{"formula": "ordered Cd0.75Hg0.25S0.25Te0.75", "sg": "#6", "xc": "PET-OMAD-S (machine-learned potential)", "lowest optical phonon frequency at Γ (imaginary shown as negative) [cm⁻¹]": 21.68}
{"formula": "InS", "case": "sheet, +4.5% uniaxial strain along a shortest lattice vector", "xc": "PBE", "lowest optical phonon frequency at Γ (imaginary shown as negative) [cm⁻¹]": 41.24}
{"formula": "B1 caesium iodide", "case": "+3% biaxial strain parallel to (001)", "xc": "PBE+D3(BJ)", "lowest optical phonon frequency at Γ (imaginary shown as negative) [cm⁻¹]": 50.05}
{"formula": "ordered W0.25Mo0.75", "sg": "#51", "xc": "EAM (force field)", "lowest optical phonon frequency at Γ (imaginary shown as negative) [cm⁻¹]": 105.0}
{"formula": "bixbyite lanthanum(III) oxide", "case": "+2.4% biaxial strain parallel to (111)", "xc": "r2SCAN", "lowest optical phonon frequency at Γ (imaginary shown as negative) [cm⁻¹]": 76.33, "one-third of the trace of the high-frequency dielectric tensor": 3.971, "long-wavelength refractive index n∞ averaged over polarisation directions": 1.993, "birefringence (ne − no)": 0.017, "experiment": "unstrained La2O3 (P-3m1): electronic permittivity = 4 (from refractive index squared); unstrained La2O3 (phase not stated): refractive index = 1.88 (at 525 nm, approximate, for 500-550 nm)"}
{"formula": "tetragonal barium titanium oxide", "case": "under uniaxial strain of +2.4% in the [001] direction, other dimensions fixed", "xc": "SevenNet-0+D3(BJ) (machine-learned potential)", "lowest optical phonon frequency at Γ (imaginary shown as negative) [cm⁻¹]": -77.87}
{"formula": "ZnGeCl6", "case": "sheet, on the lattice of ZnGeBr6", "xc": "PBEsol", "lowest optical phonon frequency at Γ (imaginary shown as negative) [cm⁻¹]": 63.59}
{"formula": "Pd3Ag2Cu7", "sg": "#115", "xc": "PET-OMat-S (machine-learned potential)", "lowest optical phonon frequency at Γ (imaginary shown as negative) [cm⁻¹]": 67.79}
{"formula": "lead(II) telluride", "case": "2D sheet, same cell size and shape as SnTe", "xc": "LDA", "lowest optical phonon frequency at Γ (imaginary shown as negative) [cm⁻¹]": 37.13}
{"formula": "ScCuS2", "sg": "#156", "case": "3 GPa", "xc": "PBE", "lowest optical phonon frequency at Γ (imaginary shown as negative) [cm⁻¹]": 105.6, "one-third of the trace of the high-frequency dielectric tensor": 10.62, "long-wavelength refractive index n∞ averaged over polarisation directions": 3.259}
{"formula": "MgZn3O4", "sg": "Cm", "case": "-1.2% biaxial strain in the (100) plane", "xc": "MACE-MPA-0 (machine-learned potential)", "lowest optical phonon frequency at Γ (imaginary shown as negative) [cm⁻¹]": 99.55}
{"formula": "hexagonal-diamond germanium", "case": "+2.4% uniaxial deformation along [11-20]", "xc": "PBE", "lowest optical phonon frequency at Γ (imaginary shown as negative) [cm⁻¹]": 51.19}
{"formula": "CdZn2S3", "sg": "#156", "case": "+1.2% biaxial strain parallel to (0001)", "xc": "PBE", "lowest optical phonon frequency at Γ (imaginary shown as negative) [cm⁻¹]": 46.73, "one-third of the trace of the high-frequency dielectric tensor": 6.104, "long-wavelength refractive index n∞ averaged over polarisation directions": 2.470}
{"formula": "LuGa3", "sg": "#221", "xc": "BLYP", "lowest optical phonon frequency at Γ (imaginary shown as negative) [cm⁻¹]": 78.75}
{"formula": "CaCuFe4O8", "sg": "#160", "xc": "PET-OMat-S (machine-learned potential)", "lowest optical phonon frequency at Γ (imaginary shown as negative) [cm⁻¹]": 121.4}
{"formula": "ordered In0.8Al0.2P0.4Sb0.6", "sg": "#160", "xc": "PBE", "lowest optical phonon frequency at Γ (imaginary shown as negative) [cm⁻¹]": 27.00}
{"formula": "PtAgCu3", "sg": "#8", "xc": "PET-OMat-S (machine-learned potential)", "lowest optical phonon frequency at Γ (imaginary shown as negative) [cm⁻¹]": 101.9}
{"formula": "InScSi2O7", "sg": "C2", "xc": "MACE-MPA-0 (machine-learned potential)", "lowest optical phonon frequency at Γ (imaginary shown as negative) [cm⁻¹]": 124.2}
{"formula": "Al3PAs2", "sg": "#44", "xc": "PBE", "lowest optical phonon frequency at Γ (imaginary shown as negative) [cm⁻¹]": 95.91, "one-third of the trace of the high-frequency dielectric tensor": 9.057}
{"formula": "Sb2STe2", "case": "2D sheet, under an in-plane biaxial strain of +0.75%", "xc": "SevenNet-l3i5 (machine-learned potential)", "lowest optical phonon frequency at Γ (imaginary shown as negative) [cm⁻¹]": 31.12}
{"formula": "4H-zinc(II) sulfide", "case": "-1.6% biaxial strain parallel to (0001)", "xc": "Stillinger-Weber (force field)", "lowest optical phonon frequency at Γ (imaginary shown as negative) [cm⁻¹]": 56.65}
{"formula": "Na4IrO4", "sg": "#87", "case": "15 GPa", "xc": "PET-OMAD-S (machine-learned potential)", "lowest optical phonon frequency at Γ (imaginary shown as negative) [cm⁻¹]": 173.9}
{"formula": "CsAu2Cl3", "sg": "#63", "xc": "PET-OMat-S (machine-learned potential)", "lowest optical phonon frequency at Γ (imaginary shown as negative) [cm⁻¹]": -33.64}
{"formula": "GaSiGe2", "sg": "P2", "xc": "PET-OMat-S (machine-learned potential)", "lowest optical phonon frequency at Γ (imaginary shown as negative) [cm⁻¹]": 35.25}
{"formula": "rock-salt CaS", "sg": "Fm-3m", "case": "+1.5% biaxial strain in the (001) plane, other dimensions held", "xc": "PBE", "lowest optical phonon frequency at Γ (imaginary shown as negative) [cm⁻¹]": 192.1, "one-third of the trace of the high-frequency dielectric tensor": 4.963, "long-wavelength refractive index n∞ averaged over polarisation directions": 2.228, "birefringence (ne − no)": 0.009}
{"formula": "BaZrNi8Sn2", "sg": "Cmmm", "xc": "MACE-MPA-0 (machine-learned potential)", "lowest optical phonon frequency at Γ (imaginary shown as negative) [cm⁻¹]": -43.50}
{"formula": "Cd6Se5Te", "sg": "#8", "xc": "PET-MAD-S 1.6 (machine-learned potential)", "lowest optical phonon frequency at Γ (imaginary shown as negative) [cm⁻¹]": 25.82}
{"formula": "K2CuAs", "sg": "#63", "xc": "PBE", "lowest optical phonon frequency at Γ (imaginary shown as negative) [cm⁻¹]": 62.23}
{"formula": "AsTe", "sg": "Fm-3m", "case": "+2.4% uniaxial strain along [111]", "xc": "PBE+D3", "lowest optical phonon frequency at Γ (imaginary shown as negative) [cm⁻¹]": 138.5}
{"formula": "GaB3N2P2", "sg": "#25", "xc": "PBE+D3(BJ)", "lowest optical phonon frequency at Γ (imaginary shown as negative) [cm⁻¹]": -144.9}
{"formula": "Cu3Se2", "sg": "#99", "xc": "PBEsol", "lowest optical phonon frequency at Γ (imaginary shown as negative) [cm⁻¹]": 70.84}
{"formula": "CsKHCl", "sg": "#99", "xc": "SevenNet-l3i5 (machine-learned potential)", "lowest optical phonon frequency at Γ (imaginary shown as negative) [cm⁻¹]": 47.29}